Simulation summary

| compound | system | functional | remark | binding energy of the Ru 3d5/2 photoemission line (zero at the Fermi level, calibrated using one measured line) [eV] | ΔBE(Ru 3d5/2) vs. the substrate peak [eV] | initial-state contribution to the Ru 3d5/2 core-level shift relative to the substrate peak [eV] | Ru 3d5/2 XPS shift due to final-state effects, measured from the substrate's own peak [eV] |
|---|---|---|---|---|---|---|---|
| bare (0001)-oriented ruthenium surface | surface Ru atom (bonded to 9 Ru, and to N of the adsorbate; level with the adsorbate-free surface's top heavy atom) beside intact adsorbed 1,2,4-triazole, surface coverage 0.99 nm⁻² | r2SCAN ΔSCF on r2SCAN+rVV10 geometries | its lab check passed, but had no case like this | 279.82 | -0.18 | -0.17 | -0.01 |